With r²SCAN+rVV10 with HSE06 band edges, we obtain for a film of cubic SrF$_{2}$ (110) on tetragonal SnO$_{2}$ (110), lattice match 2 a valence offset (film less substrate) of -1.95 eV and a conduction offset (film less substrate) of 4.27 eV.
With r²SCAN+rVV10, we obtain for Cmc21 WP2(010) on Imma BaAg2(011) a work of separation of 1.30 J/m², a shortest distance across of 2.57 Å and a contact potential of 2.66 eV.
With r²SCAN+rVV10, we obtain for cubic TaC (100) on cubic AgI (100), lattice match 2 a shortest distance across of 2.23 Å and an interface dipole of -0.804 eV.
Calculations on P4/nmm ThOS(001) on F-43m InP(110) with r²SCAN+rVV10 with HSE06 band edges yield a valence offset (film less substrate) of -1.24 eV and a conduction offset (film less substrate) of -0.777 eV.
Calculations on orthorhombic Cu$_{2}$CdSiS$_{4}$ (010) on GaSe (0001) [P$\bar{6}$m2] with r²SCAN+rVV10 yield a work of separation of 0.284 J/m², a shortest distance across of 3.24 Å and an interface dipole of 0.216 eV.
Calculations on tetragonal TiAl$_{3}$ (112) on cubic Cu (110) with r²SCAN+rVV10 yield a work of separation of 3.30 J/m², a shortest distance across of 2.36 Å and a contact potential of -0.314 eV.
Calculations on Th$_{2}$Co$_{2}$Tl (Cmmm) with r2SCAN yield a net moment of 0.00 μB per atom.
With r²SCAN+rVV10, we obtain for cubic LiZnN (110) on cubic Ge (110) a work of separation of 1.53 J/m², a shortest distance across of 1.94 Å and an interface dipole of -1.31 eV.
With r²SCAN+rVV10, we obtain for orthorhombic PbZrO$_{3}$ (011) on tetragonal SnO$_{2}$ (101) a work of separation of 1.35 J/m², a shortest distance across of 1.98 Å and an interface dipole of -0.268 eV.
Calculations on P-6m2 TaN(10-11) on P-421m BaSe3(101) with r²SCAN+rVV10 yield a shortest distance across of 2.49 Å and an interface dipole of 0.941 eV.
With r²SCAN+rVV10, we obtain for trigonal NiTe$_{2}$ (0001) on cubic OsSi (100) (remark: this method failed a lab check: work of separation) a work of separation of 1.70 J/m².
Calculations on the orthorhombic Cr$_{3}$C (011)/orthorhombic MgSiN$_{2}$ (010) contact, lattice match 3 with r²SCAN+rVV10 with HSE06 band edges (remark: this method failed a lab check: a barrier's change between two metals on one substrate) yield an electron barrier of 2.50 eV and a hole barrier of 3.09 eV.
Calculations on cubic Au (111) on cubic ZnSe (111)A, lattice match 3 with r²SCAN+rVV10 (remark: this method failed a lab check: work of separation) yield a work of separation of 1.31 J/m².
With r²SCAN+rVV10, we obtain for cubic Ag (100) on cubic SrSe (100) (remark: this method failed a lab check: work of separation) a work of separation of 0.766 J/m².
Calculations on C2/m Pt3Si(110) on Fm-3m BaSe(100) with r²SCAN+rVV10 with HSE06 band edges (remark: this method failed a lab check: a barrier's change between two metals on one substrate) yield an electron barrier of 0.845 eV and a hole barrier of 1.82 eV.
With r²SCAN+rVV10 with HSE06 band edges, we obtain for monolayer Bi$_{2}$Te$_{2}$S stacked on monolayer SnS$_{2}$ (remark: this method failed a lab check: barrier for holes) a hole barrier from the lower sheet into the upper of -1.65 eV.
With r²SCAN+rVV10, we obtain for cubic Ir (111) on cubic BaS (100) (remark: this method failed a lab check: work of separation) a work of separation of 1.22 J/m².
With r²SCAN with HSE06 band edges, we obtain for Bi3Ir on amorphous ZrO2 (remark: a learned potential made the glass; doubtful) a hole barrier of 3.59 eV.
Calculations on P6/mmm NdGa2(0001) on Fm-3m Rb2Se(111) with r²SCAN+rVV10 yield a shortest distance across of 3.02 Å and an interface dipole of 2.77 eV.
Calculations on Pm-3m YMg(100) on P42/mnm GeO2(100) with r²SCAN+rVV10 with HSE06 band edges (remark: this method failed a lab check: a barrier's change between two metals on one substrate) yield an electron barrier of -0.425 eV and a hole barrier of 4.17 eV.
Calculations on monolayer PdSe2 on Cd(0001) with r²SCAN+rVV10 yield a unrelaxed work of separation of 0.509 J/m², a spacing of 2.93 Å, a work function of the contact of 3.89 eV and a change of vacuum level on adding the sheet of 0.493 eV.
Calculations on Sr4Al6O12Te (I-43m) with an optimally tuned hybrid with spin-orbit coupling yield a calculated band gap of 5.01 eV.
With r²SCAN+rVV10, we obtain for cubic AuZn (110) on cubic IrAs$_{3}$ (110) (remark: this method failed a lab check: work of separation) a work of separation of 1.71 J/m².
Calculations on Im-3m Ta(110) on Pnma P2O5(100) with r²SCAN+rVV10 yield a shortest distance across of 2.31 Å and an interface dipole of 0.843 eV.
With r²SCAN+rVV10 with HSE06 band edges, we obtain for WSeS on ZrSe2 (remark: this method failed a lab check: barrier for holes) a hole barrier from the lower sheet into the upper of -0.0654 eV.
With r²SCAN+rVV10, we obtain for tetragonal HfSiS (001) on orthorhombic SrBi$_{2}$Ta$_{2}$O$_{9}$ (100) a shortest distance across of 2.20 Å and an interface dipole of -0.476 eV.
Calculations on WTeSe on MoS2 with r²SCAN+rVV10 with HSE06 band edges (remark: this method failed a lab check: barrier for holes) yield a hole barrier from the lower sheet into the upper of -0.825 eV.
Calculations on rhombohedral Sr$_{3}$V$_{2}$O$_{8}$ (0001) on tetragonal NiF$_{2}$ (101), lattice match 2 with r²SCAN+rVV10 yield a work of separation of 0.751 J/m², a shortest distance across of 2.01 Å and an interface dipole of -2.19 eV.
With HSE06, we obtain for InAlSe3 (P61) a complexity factor of the electrons in HSE06 of 2.1, an electron mass in HSE06, in the lightest direction of 0.47 mₑ, an electron mass in HSE06, in the heaviest direction of 0.57 mₑ, a least vertical distance from the electrons' band to the next, near its edge, in HSE06 of 0.11 eV, an assured complexity factor of the electrons in HSE06 of 0.9 and an assured density-of-states mass of the electrons in HSE06 of 0.23 mₑ.
Calculations on rhombohedral Ba$_{2}$BiSbO$_{6}$ (11$\bar{2}$0) on tetragonal CuInSe$_{2}$ (110) with r²SCAN+rVV10 yield a work of separation of 0.606 J/m², a shortest distance across of 2.02 Å and an interface dipole of -0.840 eV.
Calculations on the cubic Pd (110)/orthorhombic BaH$_{2}$ (100) contact with r²SCAN+rVV10 with HSE06 band edges (remark: this method failed a lab check: a barrier's change between two metals on one substrate) yield an electron barrier of 1.74 eV and a hole barrier of 2.14 eV.
With r2SCAN, we obtain for Heusler ScCu$_{2}$In (Fm$\bar{3}$m) a bulk modulus of 109 GPa.